| crystal | space group | system | method | remark | result |
|---|---|---|---|---|---|
| SnPt2Se6 | R-3 | - | DFT-LDA | - | density of states within about 0.4 eV of the Fermi level 0.195 states/eV per atom |
| GeSiW(110) surface | No. 107 | 9.2 Å thin film | DFT (PBEsol) | - | mean distance to the nearest neighbour 2.546 Å; distance between the film's outermost nuclei 7.261 Å; shortest distance between two atoms 2.493 Å |
| Ga3Sn | Cm | - | PET-OMat-S (machine-learned potential) | without LO-TO splitting | highest zone-center phonon 212 cm-1 |
| Ba₄HfS₁₂Zr₃ | No. 2 | - | rev-vdW-DF2 | doubtful | hole mass (harmonic mean over directions) 0.373 m_e |